Calculated properties

According to MACE-MPA-0 (machine-learned potential), Cs3TaS4 (I-42m) has an E_form of -1.21 eV/atom.

According to PET-OMat-S (machine-learned potential), intermetallic Co₄Cu₅Ni (P2/m, No. 10) (uniaxially strained by +0.8% along [100]) has a total energy per atom referenced to zero strain of 0.389 meV/atom and a uniaxial stress (tension positive) of 1.340 GPa.

According to PET-OMat-S (machine-learned potential), Ta2W3Ti2 (R-3m) has a volume per atom of 16.8 A^3/atom.

According to optPBE-vdW, copper chromium bromide (Cu₂CrBr₆) (R3, No. 146) has a magnetization M of 0.23 μB/atom.

According to DFT (r2SCAN), intermetallic Fe₄Ni₃Mn (Pmmm, No. 47) (remark: doubtful) has a softest optical mode frequency at q = 0 (negative if unstable) of 114.5 1/cm.

According to PET-MAD-S 1.6 (machine-learned potential), hafnium titanium germanide (HfTiGe) (P6̄2m, No. 189) (uniaxially strained by +2% along [112̄0]) has a total energy per atom referenced to zero strain of 3.527 meV/atom and a uniaxial stress (tension positive) of 3.135 GPa.

According to DFT (LDA), ordered HfS₀.₂Se₁.₈ (P3m1, No. 156) has a hole effective mass (harmonic mean over directions) of 0.246 m_e.

At the TM level, intermetallic V₅Ir (Cmmm, No. 65) (ε_biax = +3% in the (100) plane) shows a near-Fermi-level density of states (DOS, window half-width ≈ 0.2 eV) of 0.870 states/eV per atom.

According to hybrid DFT (HSE06), Gd2CN2O2 (P-3m1) (+1.6% biaxial strain in the (0001) plane) has a magnetization M of 2.00 μB/atom.

According to DFT (r2SCAN), mercury zinc telluride (Hg₃Zn₄Te₇) (Cm, No. 8) has a hole effective mass (harmonic mean over directions) of 0.135 m_e, a shear modulus (VRH average) of 19.51 GPa, a Hill-averaged Young's modulus of 51.18 GPa, a Poisson's ratio (Hill) of 0.312 and a polycrystalline longitudinal sound velocity of 3.273 km/s.

According to DFT (LDA), zirconium platinum nickel silicide (Zr₂PtNiSi₄) (Cmc2₁, No. 36) (ordering with Cmc21 symmetry, 100% of pairs unlike) (remark: doubtful: it includes the strain energy of another functional's geometry) has an E − E(Pm ordering) of -5.662 meV/atom.

According to PET-OMat-S (machine-learned potential), BaMg₂AsBi (P3m1, No. 156) has an E_rel (reference: Cm ordering, 50% unlike pairs) of 0.073 meV/atom.